Crystal  Space group  Case  Functional  Remark  Result
normal spinel Al2MgO4  -  Ir dopant on a Mg site, at the chemical-potential limit giving the lowest formation energy, Δμ(Ir) = 0 eV, Δμ(Mg) = -4.82 eV (elemental references)  r2SCAN with HSE06 band edges  not checked against measurements  E_form at the VBM (q = +2) -1.17 eV; E_form at the VBM (q = +1) 1.03 eV; E_form at the VBM (q = 0) 4.16 eV; E_form at the VBM (q = -1) 9.82 eV; E_form at the VBM (q = -2) 15.47 eV; defect formation energy at mid-gap 4.16 eV
zinc-blende CdTe  -  F dopant on a Te site, at the chemical-potential limit giving the lowest formation energy, Δμ(F) = -3.8 eV, Δμ(Te) = -1.03 eV (elemental references)  r2SCAN+rVV10 with HSE06 band edges  not checked against measurements  E_form at the VBM (q = +1) 0.57 eV; E_form at the VBM (q = 0) 2.05 eV; E_form at the VBM (q = -1) 2.91 eV; defect formation energy at mid-gap 1.36 eV
ordered In0.125Al0.875N  No. 8  Sr dopant on an Al site, chemically ordered alloy, host site 2a with 4-fold N coordination, d_avg = 1.91 Å, μ_Sr = -2.06 eV and μ_Al = -3.06 eV vs. the elements  r2SCAN with HSE06 band edges + a polaron self-interaction correction  not converged with the cell's size; not checked against measurements  E_form at the VBM (q = 0) 4.12 eV
ordered Ga0.875Al0.125As  No. 216  F interstitial, chemically ordered alloy, growth conditions giving the lowest formation energy, Δμ(F) = -4.75 eV with respect to elemental F  r2SCAN with HSE06 band edges  a lower state may be missing; not checked against measurements  E_form at the VBM (q = +1) 2.53 eV; E_form at the VBM (q = -1) 2.70 eV; defect formation energy at mid-gap 1.96 eV
ordered GeSe0.75S0.25  No. 2  Cr interstitial, chemically ordered alloy, elemental reservoirs (Δμ_i = 0 for all species)  HSE06  a lower state may be missing; a hybrid suits this metal reservoir poorly; not checked against measurements  E_form at the VBM (q = +1) 0.09 eV
Si2CN4  Aea2  Ta on Si's site, with chemical potentials relative to the elements of -3.38 eV for Ta and -2.98 eV for Si  r2SCAN with HSE06 band edges  the host itself is unstable; the chemical potentials are unsure; the defect may not keep this charge in a larger cell; an unsure finite-size correction; not checked against measurements  E_form at the VBM (q = -4) 23.53 eV
ordered Mg0.5Zn0.5O  No. 26  H dopant on an O site, ordered alloy, Wyckoff position 2a, neighbors: 2 Mg + 2 Zn, mean distance 1.98 Å, optimal growth conditions for incorporation on this site, element-referenced chemical potentials H: -0.71 eV, O: -3.28 eV  r2SCAN with HSE06 band edges + a hydrogenic model with r2SCAN's band mass  the host itself is unstable; the chemical potentials are unsure; not checked against measurements  E_form at the VBM (q = 0) 2.81 eV
ZrSiO4  No. 141  Cl interstitial, dopant-favourable growth limit, μ_Cl − μ_Cl(elemental) = -1.2 eV  r2SCAN with HSE06 band edges  a lower state may be missing; not checked against measurements  E_form at the VBM (q = +2) 3.24 eV; E_form at the VBM (q = +1) 4.61 eV; E_form at the VBM (q = 0) 7.19 eV; E_form at the VBM (q = -1) 9.76 eV; E_form at the VBM (q = -2) 15.65 eV; defect formation energy at mid-gap 6.54 eV
ordered In0.5Al0.5P  No. 115  Si dopant on an Al site, at the chemical-potential limit giving the lowest formation energy, Δμ(Si) = -0.25 eV, Δμ(Al) = -1.38 eV (elemental references)  r2SCAN with HSE06 band edges  not checked against measurements  E_form at the VBM (q = +1) -0.87 eV; defect formation energy at mid-gap 0.27 eV
ordered Ga0.25Al0.75P  No. 215  Nb dopant on an Al site, ordered alloy, under the most favorable growth conditions for the defect, Δμ_Nb = -2.11 eV and Δμ_Al = -1.4 eV relative to the elemental phases  r2SCAN with HSE06 band edges  not checked against measurements  E_form at the VBM (q = +2) 1.37 eV; E_form at the VBM (q = +1) 1.77 eV; E_form at the VBM (q = 0) 2.79 eV; E_form at the VBM (q = -1) 5.23 eV; E_form at the VBM (q = -2) 8.15 eV; defect formation energy at mid-gap 2.79 eV
zinc-blende ZnS  F-43m  As on Zn's site, in the growth that favours it most, with chemical potentials relative to the elements of 0 eV for As and -1.63 eV for Zn  r2SCAN with HSE06 band edges  not checked against measurements  E_form at the VBM (q = +2) -0.03 eV; E_form at the VBM (q = +1) 0.29 eV; E_form at the VBM (q = 0) 2.25 eV; E_form at the VBM (q = -1) 4.97 eV; E_form at the VBM (q = -2) 8.36 eV; defect formation energy at mid-gap 1.98 eV
InAl3P4  P-43m  Rh on In's site, an ordered alloy, with the pure elements as reservoirs  HSE06  a hybrid suits this metal reservoir poorly; not checked against measurements  E_form at the VBM (q = -2) 4.96 eV
AlSb  F-43m  interstitial Pt, in the growth that favours it most, with chemical potentials relative to the elements of -1.91 eV for Pt  r2SCAN+rVV10 with HSE06 band edges  a lower state may be missing; not checked against measurements  E_form at the VBM (q = 0) 2.51 eV; E_form at the VBM (q = -1) 4.04 eV; E_form at the VBM (q = -2) 5.44 eV; defect formation energy at mid-gap 2.51 eV
HfZrO4  Cmmm  K on Zr's site, in the growth that favours it most, with chemical potentials relative to the elements of -2.19 eV for K and -9.04 eV for Zr  r2SCAN with HSE06 band edges + a polaron self-interaction correction  the host itself is unstable; the chemical potentials are unsure; not checked against measurements  E_form at the VBM (q = -2) 8.62 eV
Mg3CdTe4  P-43m  Ag on Cd's site, an ordered alloy, in the growth that favours it most, with chemical potentials relative to the elements of -0.08 eV for Ag and -0.94 eV for Cd  r2SCAN+rVV10 with HSE06 band edges + a polaron self-interaction correction  not checked against measurements  E_form at the VBM (q = 0) 0.91 eV
Ga3AlP4  P-43m  interstitial Co, an ordered alloy, in the growth that favours it most, with chemical potentials relative to the elements of -0.33 eV for Co  r2SCAN with HSE06 band edges  a lower state may be missing; the defect may not keep this charge in a larger cell; not checked against measurements  E_form at the VBM (q = -2) 7.28 eV